Simulation summary

DFT-PBEsol gives the palladium telluride PdTe2 in Pa-3, #205 (remark: without LO-TO splitting) a top optical phonon of 166 cm-1.